DFT results

CoPt₂Zn (P4mm); r²SCAN; formation enthalpy -0.19 eV per atom
Ag₂LiMg₃ (P4/mmm); HSE (remark: doubtful: it includes the strain energy of another functional's geometry); formation enthalpy -0.19 eV per atom
Mg₂Y₃ (P4/mmm); r²SCAN; formation enthalpy -0.10 eV per atom
NbBSe (R-3m); MACE-MPA-0 (machine-learned potential) (remark: doubtful: it includes the strain energy of another functional's geometry); formation enthalpy -0.87 eV per atom
Al₂InPb₂PtSr₃ (Amm2); DFT-LDA (remark: doubtful: it includes the strain energy of another functional's geometry); formation enthalpy -0.57 eV per atom
LaCoPdSb2 (P4/nmm); SevenNet-0 (machine-learned potential); formation enthalpy -0.75 eV per atom
SnTi₇ (I4/mmm); r²SCAN (remark: doubtful); formation enthalpy -0.12 eV per atom
C16H4F6As2S2 (P-1); rVV10; formation enthalpy -0.32 eV per atom
Mg4Pt2GaPb (P-6m2); LAK (remark: doubtful: it includes the strain energy of another functional's geometry); formation enthalpy -0.48 eV per atom
Ge₂Ni₃Ru₃Si₂ (Cm); PET-OMat-S (machine-learned potential); formation enthalpy -0.25 eV per atom
Co₆PdSn₄ (P3m1); PET-OMat-S (machine-learned potential); formation enthalpy 0.05 eV per atom
LaPdSn₄ (Cmcm); r²SCAN; formation enthalpy -0.53 eV per atom
LiYbRhSb (F-43m); r²SCAN; formation enthalpy -0.76 eV per atom
Cu₂Nb₂S₅Se (Cm); WC (remark: doubtful: it includes the strain energy of another functional's geometry); formation enthalpy -0.78 eV per atom
CSi₃ (P4̄m2); RPA@r2SCAN; formation enthalpy 0.18 eV per atom
Ge₃Hf₂Nb₂ (C2/m); SOGGA (remark: doubtful: it includes the strain energy of another functional's geometry); formation enthalpy -0.49 eV per atom
L12 Fe3Ga (Pm-3m); RPA@PBEsol (remark: doubtful: it includes the strain energy of another functional's geometry); formation enthalpy -0.20 eV per atom
IrNbSi (Pnma); MS1; formation enthalpy -0.83 eV per atom
Cu₂S₂SnTe (Imm2); SG4; formation enthalpy -0.22 eV per atom
ordered Si₀.₂Ge₀.₈ (R3̄m); GGA-PBEsol; formation enthalpy 0.01 eV per atom
F₂N₂O₆Ti (P3̄m1); SevenNet-0+D3(BJ) (machine-learned potential); formation enthalpy -0.97 eV per atom
MnCo4Al2Cd (Pmmm); PET-OMat-S (machine-learned potential); formation enthalpy -0.16 eV per atom
Ga₆Mg₂N (Fm3̄m); PET-MAD-S 1.6 (machine-learned potential); formation enthalpy 0.19 eV per atom
TiTa3B4 (Pmm2); RPA@r2SCAN; formation enthalpy -0.88 eV per atom